Simulation summary

| Compound | Space group | Case | Method | me* [m_0] |
|---|---|---|---|---|
| AsGe2Mg2P3 | C2, monoclinic | - | PBE+D3(BJ) | 0.14 |
| Ge2HfO8Zr | I-4m2, tetragonal | - | RPBE | 0.49 |
| GeAsSe | Pnna | sheet, 1 layer | r2SCAN+D3(BJ) | 0.61 |
| ZrSn2GeSi2N8 | Pm | - | LDA | 0.31 |
| GaInS2 | P6_3mc, hexagonal | sheet, 2 layers thick | optB88-vdW | 0.20 |
| F4MgZn | Cmmm, orthorhombic | - | GGA-PBE | 0.51 |
| GeN8SiSnZn4Zr | P1, triclinic | - | LDA | 0.27 |
| H5P3O10 | P-1 | - | LDA | 0.58 |